{"compound": "YCu3Se3", "space_group": "No. 148", "method": "DFT-r2SCAN", "volume [Å³/atom]": 19.7}
{"compound": "CaV2(AsO4)2F2", "space_group": "No. 5", "method": "r2SCAN+U", "mean linear thermal expansion at 300 K in the full quasi-harmonic approximation by r2SCAN+U [10⁻⁶/K]": 5.4, "share of the positive part of the expansion at 300 K that modes with a negative Grüneisen parameter cancel, by r2SCAN+U [%]": 11}
{"compound": "ScCrTeO6", "space_group": "No. 150", "method": "DFT-r2SCAN", "Debye mean of the sound speeds [km/s]": 4.59, "highest sound speed in any direction [km/s]": 7.90, "lowest sound speed in any direction [km/s]": 3.62, "acoustic impedance of a polycrystal [MRayl]": 40.2, "least lattice thermal conductivity at 300 K by Cahill's model [W/(m K)]": 1.36}
{"compound": "Y5N", "space_group": "No. 166", "method": "r2SCAN, harmonic", "top of the phonon spectrum by r2SCAN [cm⁻¹]": 384, "lowest phonon among the waves that double the cell (negative if imaginary) by r2SCAN [cm⁻¹]": 19, "ratio of the lowest phonon gap's upper edge to its lower by r2SCAN (1 if there is no gap)": 1.076}
{"compound": "orthorhombic tin tungstate", "system": "temperature: 900, carriers: electrons, doping: 19", "method": "DFT-r2SCAN", "mobility of electrons at 900 K by AMSET along the second-best axis [cm²/(V s)]": 1, "share of polar phonons in the pure crystal's scattering of electrons at 900 K [%]": 89, "rate at which polar phonons scatter electrons in the pure crystal at 900 K [per ps]": 833.5, "mobility with 10¹⁹ electrons per cm³ at 900 K by AMSET [cm²/(V s)]": 1, "conductivity with 10¹⁹ electrons per cm³ at 900 K by AMSET [S/cm]": 2, "peak power factor with electrons at 900 K by AMSET along the best axis [μW/(cm K²)]": 5.7}
{"compound": "TiRhZn", "space_group": "No. 164", "method": "DFT-r2SCAN", "magnetic moment [μB/atom]": 0.00}
{"compound": "Co3Al4", "space_group": "No. 166", "method": "DFT-r2SCAN", "formation energy [eV/atom]": -0.40}
{"compound": "Sb8Te3", "space_group": "No. 166", "method": "r2SCAN+D4", "magnetic moment [μB/atom]": 0.00}
{"compound": "La5AsS4(110)", "space_group": "No. 139", "method": "DFT-r2SCAN", "work function [eV]": 2.23}
{"compound": "YZr2N3", "space_group": "I4/mmm", "method": "DFT-PBEsol", "volume [Å³/atom]": 12.5}
{"compound": "Sc3Ge", "space_group": "No. 221", "method": "DFT-r2SCAN", "largest atomic moment [μB]": 0.64, "magnetisation [T]": 0.37, "size of the spin polarisation at Fermi level [%]": 47, "lead of parallel spins over the best other order [meV per magnetic atom]": 42}
{"compound": "MgZn4Te5", "space_group": "I-4", "method": "DFT-HSE06", "theoretical band gap [eV]": 2.36}
{"compound": "KNb2S4", "space_group": "No. 44", "method": "DFT-r2SCAN", "magnetic moment [μB/atom]": 0.00}
{"compound": "In2Sb2Se5", "space_group": "No. 164", "method": "r2SCAN+rVV10", "volume [Å³/atom]": 26.1}
{"compound": "ZrTi2Ni", "space_group": "No. 63", "method": "DFT-r2SCAN", "magnetic moment [μB/atom]": 0.00}
{"compound": "ordered GaSb0.25As0.75", "space_group": "No. 215", "method": "r2SCAN+rVV10", "density [g/cm³]": 5.41, "energy above competing phases [meV/atom]": 29, "cohesive energy [eV/atom]": 3.36}
{"compound": "AgHg2InSe4", "space_group": "No. 121", "system": "temperature: 300", "method": "Boltzmann equation in the hybrid HSE06", "mean width of the phonons, as a share of their frequency, at 300 K by the Boltzmann equation in HSE06 [%]": 4.83, "share of the lattice thermal conductivity that is tunnelling between modes at 300 K by the Boltzmann equation in HSE06 [%]": 10.91}
{"compound": "K2BeSnTe4", "space_group": "No. 121", "method": "PBE0", "magnetic moment [μB/atom]": 0.00}
{"compound": "YCr2SbO8", "space_group": "No. 4", "method": "r2SCAN+U", "bulk modulus [GPa]": 86}
{"compound": "RbSc(SO4)2", "space_group": "No. 164", "method": "r2SCAN+rVV10", "formation energy [eV/atom]": -2.24}
{"compound": "defect chalcopyrite cadmium indium selenide", "space_group": "No. 82", "method": "r2SCAN+rVV10", "density [g/cm³]": 5.46, "energy above competing phases [meV/atom]": -25, "cohesive energy [eV/atom]": 3.20, "expt.": "density = 5.54 g/cm³ (β)"}
{"compound": "LaNi5Ge2(013)", "space_group": "No. 71", "system": "spin polarization neglected", "method": "DFT-r2SCAN", "work function [eV]": 3.94}
{"compound": "CsNaTiO3", "space_group": "No. 63", "method": "Boltzmann equation in r2SCAN+rVV10", "share of the lattice thermal conductivity that is tunnelling between modes at 300 K by the Boltzmann equation in r2SCAN [%]": 5.00, "ratio of the lattice thermal conductivity in r2SCAN with dispersion forces at 300 K in the best direction to that in the worst": 3.24, "lattice thermal conductivity in r2SCAN with dispersion forces at 300 K in the worst direction [W/(m K)]": 2.57, "mean width of the phonons, as a share of their frequency, in r2SCAN with dispersion forces at 300 K [%]": 2.3, "mean lattice thermal conductivity at 300 K by the Boltzmann equation in r2SCAN [W/(m K)]": 5.30}
{"compound": "SrGeN", "space_group": "P4/nmm", "method": "r2SCAN+rVV10", "highest vibration at Γ, without the longitudinal shift [cm⁻¹]": 740}
{"compound": "spinel manganese ferrite", "method": "r2SCAN+U", "free path beyond which half of the heat is carried at 300 K by the Boltzmann equation in r2SCAN+U [nm]": 119.4, "share of the heat-carrying phonons' scattering that is by four-phonon collisions at 300 K by the Boltzmann equation in r2SCAN+U [%]": 4.5}
{"compound": "half-Heusler MgPtSb", "method": "DFT-PBEsol", "volume [Å³/atom]": 20.6}
{"compound": "CuMn3Cl8", "space_group": "No. 12", "method": "r2SCAN+rVV10", "remark": "the magnetic order is undecided", "largest atomic moment [μB]": 4.40, "magnetisation [T]": 0.26, "lead of parallel spins over the best other order [meV per magnetic atom]": -9}
{"compound": "Lu6WO12", "space_group": "R-3", "method": "DFT-r2SCAN", "density [g/cm³]": 9.76, "energy above competing phases [meV/atom]": -10, "cohesive energy [eV/atom]": 7.18}
{"compound": "Tl2HfSeS2", "space_group": "P21/m", "method": "r2SCAN+rVV10", "volume [Å³/atom]": 25.9}
{"compound": "Ti5Si4(101)", "space_group": "No. 92", "method": "DFT-r2SCAN", "surface energy [J/m2]": 2.09}
{"compound": "α-Bi2O2(SeO3)", "space_group": "Aem2", "method": "r2SCAN+D4", "bulk modulus [GPa]": 49}
{"compound": "Zr3SiO", "space_group": "No. 63", "method": "DFT-r2SCAN", "shear modulus [GPa]": 93, "Young's modulus [GPa]": 233}